Computed values

* HgCd3Te4 (space group P-43m), (100) surface, ending in Cd (out of HgCd) over 2 Te, from the bulk band edges: r2SCAN+rVV10 ionisation energy 5.22 eV